DFT results

According to r²SCAN, orthorhombic Al3PAs2 (space group Imm2, No. 44) has a hole mass (harmonic mean over directions) of 0.343 m_e.